DFT results

Formula	Space group	Case	Functional	Lattice thermal conductivity (kL) [W/(m·K)]	Lattice thermal conductivity without isotope scattering [W/(m·K)]	Phonon thermal conductivity for a grain size of 100 nm [W/(m·K)]	Lattice thermal diffusivity [mm²/s]	Isochoric volumetric heat capacity [MJ/(m³ K)]	Heat-capacity-weighted phonon–phonon linewidth in per cent of frequency
monoclinic In1 O6 Os1 Sr2	P2_1/c, monoclinic	at 600 K	r2SCAN	2.3	2.3	2.0	0.77	2.97	6.4